{"compound": "Li2ReO3", "space_group": "#167", "method": "r2SCAN meta-GGA", "Re quadrupolar coupling magnitude [MHz]": 353, "frequency of the uppermost Re NQR line [MHz]": 106, "EFG tensor eigenvalue V_zz for O [×10²¹ V/m²]": 6.94, "asymmetry parameter η of the O EFG tensor": 0.05, "O quadrupolar coupling magnitude [MHz]": 4.30, "frequency of the uppermost O NQR line [MHz]": 1.29}
{"compound": "BaAg2InGe", "space_group": "#44", "method": "r2SCAN meta-GGA", "In quadrupolar coupling magnitude [MHz]": 114, "frequency of the uppermost In NQR line [MHz]": 18.8, "EFG tensor eigenvalue V_zz for Ge [×10²¹ V/m²]": 3.96, "asymmetry parameter η of the Ge EFG tensor": 0.38, "Ge quadrupolar coupling magnitude [MHz]": 18.8, "frequency of the uppermost Ge NQR line [MHz]": 3.09}
{"compound": "Hf3CoNi2", "space_group": "#123", "method": "r2SCAN meta-GGA", "Ni quadrupolar coupling magnitude [MHz]": 2.77, "frequency of the uppermost Ni NQR line [MHz]": 1.38}
{"compound": "SrCaAsI", "space_group": "#160", "method": "r2SCAN+rVV10", "Ca quadrupolar coupling magnitude [MHz]": 2.00, "frequency of the uppermost Ca NQR line [MHz]": 0.429, "EFG tensor eigenvalue V_zz for As [×10²¹ V/m²]": 3.27, "asymmetry parameter η of the As EFG tensor": 0.00, "As quadrupolar coupling magnitude [MHz]": 24.6, "frequency of the uppermost As NQR line [MHz]": 12.3}
{"compound": "Mg2SCl2", "space_group": "P-3m1", "method": "r2SCAN+rVV10", "S quadrupolar coupling magnitude [MHz]": 0.244, "frequency of the uppermost S NQR line [MHz]": 0.122, "EFG tensor eigenvalue V_zz for Cl [×10²¹ V/m²]": -2.42, "asymmetry parameter η of the Cl EFG tensor": 0.00, "Cl quadrupolar coupling magnitude [MHz]": 4.78, "frequency of the uppermost Cl NQR line [MHz]": 2.39}
{"compound": "CsLi2ICl2", "space_group": "#11", "method": "r2SCAN+rVV10", "Li quadrupolar coupling magnitude [MHz]": 0.126, "frequency of the uppermost Li NQR line [MHz]": 0.070, "EFG tensor eigenvalue V_zz for I [×10²¹ V/m²]": 1.48, "asymmetry parameter η of the I EFG tensor": 0.56, "I quadrupolar coupling magnitude [MHz]": 24.7, "frequency of the uppermost I NQR line [MHz]": 7.03}
{"compound": "SrCoZr2N4", "space_group": "#63", "method": "r2SCAN meta-GGA", "Co quadrupolar coupling magnitude [MHz]": 31.8, "frequency of the uppermost Co NQR line [MHz]": 6.18, "EFG tensor eigenvalue V_zz for Zr [×10²¹ V/m²]": 2.77, "asymmetry parameter η of the Zr EFG tensor": 0.27, "Zr quadrupolar coupling magnitude [MHz]": 11.8, "frequency of the uppermost Zr NQR line [MHz]": 3.49}
{"compound": "CsMnPuF6", "space_group": "#149", "method": "r2SCAN+U", "Mn quadrupolar coupling magnitude [MHz]": 6.47, "frequency of the uppermost Mn NQR line [MHz]": 1.85, "EFG tensor eigenvalue V_zz for F [×10²¹ V/m²]": 2.76, "asymmetry parameter η of the F EFG tensor": 0.72}
{"compound": "PdCu6Zn", "space_group": "#187", "method": "r2SCAN meta-GGA", "Zn quadrupolar coupling magnitude [MHz]": 1.31, "frequency of the uppermost Zn NQR line [MHz]": 0.392}
{"compound": "Hf2ZrTaFe8", "space_group": "#156", "method": "r2SCAN meta-GGA", "Ta quadrupolar coupling magnitude [MHz]": 134, "frequency of the uppermost Ta NQR line [MHz]": 28.7}
{"compound": "EuZrS3", "space_group": "Pnma", "method": "r2SCAN meta-GGA", "Zr quadrupolar coupling magnitude [MHz]": 17.3, "frequency of the uppermost Zr NQR line [MHz]": 4.88}
{"compound": "ZrTi2Rh3", "space_group": "#123", "method": "r2SCAN meta-GGA", "Ti quadrupolar coupling magnitude [MHz]": 6.16, "frequency of the uppermost Ti NQR line [MHz]": 1.32}
{"compound": "Sr2Au4Ga3Al", "space_group": "#115", "method": "r2SCAN meta-GGA", "Al quadrupolar coupling magnitude [MHz]": 3.71, "frequency of the uppermost Al NQR line [MHz]": 1.11}
{"compound": "HfSbTe", "space_group": "Immm", "method": "r2SCAN+rVV10", "Sb quadrupolar coupling magnitude [MHz]": 354, "frequency of the uppermost Sb NQR line [MHz]": 104, "EFG tensor eigenvalue V_zz for Te [×10²¹ V/m²]": 2.87, "asymmetry parameter η of the Te EFG tensor": 0.39}
{"compound": "C14H12MnNO3", "space_group": "#2", "method": "r2SCAN+rVV10", "Mn quadrupolar coupling magnitude [MHz]": 56.6, "frequency of the uppermost Mn NQR line [MHz]": 16.5}
{"compound": "ordered Zr0.2Ti0.8", "space_group": "#87", "method": "r2SCAN meta-GGA", "Ti quadrupolar coupling magnitude [MHz]": 6.61, "frequency of the uppermost Ti NQR line [MHz]": 1.33}
{"compound": "Zr2V3Rh", "space_group": "R-3m", "method": "r2SCAN meta-GGA", "V quadrupolar coupling magnitude [MHz]": 1.39, "frequency of the uppermost V NQR line [MHz]": 0.287, "EFG tensor eigenvalue V_zz for Rh [×10²¹ V/m²]": 0.65, "asymmetry parameter η of the Rh EFG tensor": 0.00}
{"compound": "C14H14IN3O3S", "space_group": "#2", "method": "r2SCAN+rVV10", "I quadrupolar coupling magnitude [MHz]": 3004, "frequency of the uppermost I NQR line [MHz]": 901}
{"compound": "Sr6In2Ga", "space_group": "Fmmm", "method": "r2SCAN meta-GGA", "Ga quadrupolar coupling magnitude [MHz]": 6.11, "frequency of the uppermost Ga NQR line [MHz]": 3.26}
{"compound": "Sr3GaRhO6", "space_group": "#167", "method": "r2SCAN meta-GGA", "Ga quadrupolar coupling magnitude [MHz]": 16.5, "frequency of the uppermost Ga NQR line [MHz]": 8.24, "EFG tensor eigenvalue V_zz for Rh [×10²¹ V/m²]": 2.98, "asymmetry parameter η of the Rh EFG tensor": 0.00, "EFG tensor eigenvalue V_zz for O [×10²¹ V/m²]": -6.41, "asymmetry parameter η of the O EFG tensor": 0.77}
{"compound": "Ca2Zn15Ga2", "space_group": "#166", "method": "r2SCAN meta-GGA", "Ga quadrupolar coupling magnitude [MHz]": 26.8, "frequency of the uppermost Ga NQR line [MHz]": 13.4}
{"compound": "BaMnAsF", "space_group": "#129", "method": "r2SCAN meta-GGA", "Mn quadrupolar coupling magnitude [MHz]": 17.1, "frequency of the uppermost Mn NQR line [MHz]": 5.14, "EFG tensor eigenvalue V_zz for As [×10²¹ V/m²]": -2.29, "asymmetry parameter η of the As EFG tensor": 0.00, "As quadrupolar coupling magnitude [MHz]": 17.2, "frequency of the uppermost As NQR line [MHz]": 8.60}
{"compound": "Sr2Cu2CoO2Se2", "space_group": "I4/mmm", "method": "r2SCAN meta-GGA", "Cu quadrupolar coupling magnitude [MHz]": 0.866, "frequency of the uppermost Cu NQR line [MHz]": 0.433, "EFG tensor eigenvalue V_zz for Co [×10²¹ V/m²]": -5.96, "asymmetry parameter η of the Co EFG tensor": 0.00, "Co quadrupolar coupling magnitude [MHz]": 60.6, "frequency of the uppermost Co NQR line [MHz]": 13.0}
{"compound": "MgCoAl4", "space_group": "#51", "method": "r2SCAN meta-GGA", "Co quadrupolar coupling magnitude [MHz]": 19.8, "frequency of the uppermost Co NQR line [MHz]": 3.86}
{"compound": "La3AuGeS7", "space_group": "P63", "method": "r2SCAN meta-GGA", "Ge quadrupolar coupling magnitude [MHz]": 11.0, "frequency of the uppermost Ge NQR line [MHz]": 1.84}
{"compound": "YSeS", "space_group": "#14", "method": "r2SCAN meta-GGA", "S quadrupolar coupling magnitude [MHz]": 6.28, "frequency of the uppermost S NQR line [MHz]": 3.19}
{"compound": "LaNiZn4", "space_group": "#187", "method": "r2SCAN meta-GGA", "Ni quadrupolar coupling magnitude [MHz]": 3.85, "frequency of the uppermost Ni NQR line [MHz]": 1.93}
{"compound": "BaBe2(AsO4)2", "space_group": "#164", "method": "r2SCAN meta-GGA", "Be quadrupolar coupling magnitude [MHz]": 0.097, "frequency of the uppermost Be NQR line [MHz]": 0.048, "EFG tensor eigenvalue V_zz for As [×10²¹ V/m²]": -1.11, "asymmetry parameter η of the As EFG tensor": 0.00, "As quadrupolar coupling magnitude [MHz]": 8.34, "frequency of the uppermost As NQR line [MHz]": 4.17}
{"compound": "indium orthoniobate", "space_group": "#65", "method": "r2SCAN meta-GGA", "Nb quadrupolar coupling magnitude [MHz]": 88.6, "frequency of the uppermost Nb NQR line [MHz]": 13.5}
{"compound": "C12H14CaN2O8", "space_group": "#12", "method": "r2SCAN+rVV10", "N quadrupolar coupling magnitude [MHz]": 3.53, "frequency of the uppermost N NQR line [MHz]": 3.06}
{"compound": "V2CrGe", "space_group": "#131", "method": "r2SCAN meta-GGA", "Cr quadrupolar coupling magnitude [MHz]": 4.05, "frequency of the uppermost Cr NQR line [MHz]": 2.03, "EFG tensor eigenvalue V_zz for Ge [×10²¹ V/m²]": 2.58, "asymmetry parameter η of the Ge EFG tensor": 0.66, "Ge quadrupolar coupling magnitude [MHz]": 12.2, "frequency of the uppermost Ge NQR line [MHz]": 1.97}
{"compound": "NiPdGaAl", "space_group": "#99", "method": "r2SCAN meta-GGA", "Pd quadrupolar coupling magnitude [MHz]": 13.9, "frequency of the uppermost Pd NQR line [MHz]": 4.17, "EFG tensor eigenvalue V_zz for Ga [×10²¹ V/m²]": -1.05, "asymmetry parameter η of the Ga EFG tensor": 0.00, "Ga quadrupolar coupling magnitude [MHz]": 4.36, "frequency of the uppermost Ga NQR line [MHz]": 2.18}